First-principles data

Task: estimate the rev-vdW-DF2 result for neutral Au_Sr (14-fold site) in Sr4Au2N (I4/mmm, no. 139) (cell size N_atoms = 35).
Answer: D(E) averaged from about 0.4 eV below to about 0.4 eV above EF 0.486 states/eV per atom

Task: estimate the PBEsol result for neutral In_Y in YIn3N4 (Pm-3m, no. 221) (cell size N_atoms = 32).
Answer: D(E) averaged from about 0.4 eV below to about 0.4 eV above EF 0.220 states/eV per atom

Task: estimate the PBEsol result for Ga_Ni in RhCoNiAl (I-4m2, no. 119) (1 out of 8) (remark: doubtful: the cell's symmetry or starting geometry may have kept it from a lower structure).
Answer: D(E) averaged from about 0.4 eV below to about 0.4 eV above EF 0.941 states/eV per atom, spin polarization near EF -56.34 %, net magnetic moment of the simulation cell (spin only) 14.23 μ_B and largest on-site spin moment 1.168 μ_B

Q: What does SCAN+rVV10 give for Sr2AuAl7 (P4mm)?
A: The D(E) averaged from about 0.4 eV below to about 0.4 eV above EF is 0.284 states/eV per atom.

Task: estimate the HSE06 result for Y2Co4GaGe3 (P-4m2).
Answer: D(E) averaged from about 0.4 eV below to about 0.4 eV above EF 0.487 states/eV per atom

Task: estimate the HSEsol result for neutral V_Ti (site 3 of 4) in ZrNbTi6Si8 (P2/m, no. 10) (cell size N_atoms = 32).
Answer: D(E) averaged from about 0.4 eV below to about 0.4 eV above EF 0.433 states/eV per atom

Q: What does PBEsol give for Nb2Fe3Al (P63/mmc, no. 194)?
A: The D(E) averaged from about 0.4 eV below to about 0.4 eV above EF is 0.978 states/eV per atom, the spin polarization near EF is 13.03 %, the VRH shear modulus G is 107.8 GPa, the VRH Young's modulus is 276.2 GPa, the elastic stiffness c11 is 399.1 GPa and the elastic stiffness c12 is 133.5 GPa.

Task: estimate the r2SCAN result for BaIr2Sn2 (I4/mmm).
Answer: D(E) averaged from about 0.4 eV below to about 0.4 eV above EF 0.344 states/eV per atom

Q: What does PBEsol give for Sn_As (next to 1 Al and 3 Ga) in Ga5AlN3As3 (P31m, no. 157) (1 out of 9)?
A: The D(E) averaged from about 0.4 eV below to about 0.4 eV above EF is 0.208 states/eV per atom.

Q: What does LDA give for Zn_Ga in ordered In0.75Ga0.25P0.5Sb0.5 (R3m, no. 160) (1 out of 4)?
A: The D(E) averaged from about 0.4 eV below to about 0.4 eV above EF is 0.130 states/eV per atom.

Task: estimate the v2-sregTM result for CuAl2O4 spinel.
Answer: D(E) averaged from about 0.4 eV below to about 0.4 eV above EF 0.439 states/eV per atom, spin polarization near EF -90.32 % and largest on-site spin moment 0.663 μ_B

Q: What does PBEsol give for F substituting for O in Ca3ZnO (R-3m) (1 in 7)?
A: The D(E) averaged from about 0.4 eV below to about 0.4 eV above EF is 0.632 states/eV per atom.

Task: estimate the optB86b-vdW+SOC result for ordered MnFe2Mg0.5Zn0.5N (I4/mmm, no. 139).
Answer: D(E) averaged from about 0.4 eV below to about 0.4 eV above EF 1.033 states/eV per atom, largest on-site spin moment 2.813 μ_B and maximum absolute site-resolved orbital moment m_orb 0.038 μ_B

Q: What does AM05 give for Sc3ZnAl2 (P4/mmm, no. 123)?
A: The D(E) averaged from about 0.4 eV below to about 0.4 eV above EF is 0.583 states/eV per atom.

Task: estimate the r2SCAN result for Zr_V in VCoSi (P63mc, no. 186) (1 out of 12).
Answer: D(E) averaged from about 0.4 eV below to about 0.4 eV above EF 0.511 states/eV per atom

Q: What does mBEEF give for a neutral Pd vacancy (11-fold site) in MgPd5Ga (P4/mmm) (28-atom cell)?
A: The D(E) averaged from about 0.4 eV below to about 0.4 eV above EF is 0.598 states/eV per atom.